When C2H4 adsorbed on the clean Si-Co-Si-terminated CoSi2(111) surface (intact molecule, surface coverage 0.91 nm^-2) is calculated with RPBE (remark: distant slab atoms move, so it may depend on the cell's size), the minimum C-Si distance between adsorbate C and surface Si is 1.97 Å.
We ran rev-vdW-DF2 on cyclo[C(CH2CH3)CH2CH2CH2CH2] adsorbed on Ni/Si-terminated NiSi(010) (axes b < a < c) and found that its nearest surface Si distance from adsorbate C is 1.96 Å and its length of the longest C-C bond within the adsorbed species is 1.57 Å.
When CHCCH adsorbed at the (011) face of IrSi with Si termination (axis convention b < a < c) is calculated with rev-vdW-DF2, the nearest surface Si distance from adsorbate C is 1.91 Å, the nearest surface Ir distance from adsorbate C is 2.10 Å, the C–H bond distance in the adsorbate is 1.10 Å and the length of the longest C-C bond within the adsorbed species is 1.48 Å.
We ran rev-vdW-DF2 on CH3C(CH)N adsorbed on the (110) facet of Mo3Si with Si as the terminating layer and found that its nearest surface Si distance from adsorbate C is 1.86 Å, its nearest surface Mo distance from adsorbate C is 2.38 Å, its nearest surface Si distance from adsorbate N is 1.80 Å, its nearest surface Mo distance from adsorbate N is 2.08 Å, its longest C-H bond length in the adsorbate is 1.10 Å and its length of the longest C-C bond within the adsorbed species is 1.50 Å.
We ran r2SCAN+rVV10 on CH3 adsorption on Si(100)-2×1 with a single H on each atom of every dimer (intact molecule, surface coverage 0.85 nm^-2) (remark: at best metastable, as a reacted form is lower in r2SCAN+rVV10; a bond of the surface opens) and found that its minimum C-Si distance between adsorbate C and surface Si is 1.88 Å and its largest Δd(C-H) on adsorption is 0.014 Å.
When atomic C adsorbed on Si-terminated C54-TiSi2(111) is calculated with rev-vdW-DF2 (remark: the surface itself rearranges), the nearest surface Si distance from adsorbate C is 1.88 Å and the nearest surface Ti distance from adsorbate C is 2.24 Å.
We ran rev-vdW-DF2 on CH2CHCH2 on Co/Si-terminated CoSi(100) and found that its nearest surface Si distance from adsorbate C is 1.93 Å, its nearest surface Co distance from adsorbate C is 2.08 Å, its longest C-H bond length in the adsorbate is 1.10 Å and its length of the longest C-C bond within the adsorbed species is 1.51 Å.
When cyclo[CH2CH2CH2CH2CH](ads) on NbSi2(10-12), Si-terminated is calculated with rev-vdW-DF2, the nearest surface Si distance from adsorbate C is 1.94 Å, the nearest surface Nb distance from adsorbate C is 2.71 Å, the nearest surface Nb distance from adsorbate H is 2.12 Å and the length of the longest C-C bond within the adsorbed species is 1.56 Å.
When C2H2 adsorbed on the (111) facet of NiSi2 with Si as the terminating layer is calculated with rev-vdW-DF2, the nearest surface Si distance from adsorbate C is 1.88 Å, the nearest surface Ni distance from adsorbate C is 2.15 Å, the C–H bond distance in the adsorbate is 1.10 Å and the r(C–C) within the adsorbate is 1.41 Å.
We ran rev-vdW-DF2 on CHC adsorbed on Si-terminated HfSi(210) (axes b < c < a) and found that its nearest surface Si distance from adsorbate C is 1.96 Å, its nearest surface Hf distance from adsorbate C is 2.14 Å, its r(C–C) within the adsorbate is 1.42 Å and its C–H bond distance in the adsorbate is 1.10 Å.
When CH2CHC/t-MoSi2(112) (Si-terminated) is calculated with rev-vdW-DF2, the nearest surface Si distance from adsorbate C is 1.87 Å, the nearest surface Mo distance from adsorbate C is 2.30 Å, the length of the longest C-C bond within the adsorbed species is 1.51 Å and the C–H bond distance in the adsorbate is 1.10 Å.
When 1,3-dimethylimidazol-2-ylidene adsorbed on amorphous SiO2 with 4.1 Si-CH3 per nm² (coverage 0.69 per nm², intact) is calculated with r2SCAN+rVV10 (remark: one small patch, and a learned potential made the glass), the minimum C-Si distance between adsorbate C and surface Si is 2.02 Å and the largest Δd(C-N) on adsorption is 0.011 Å.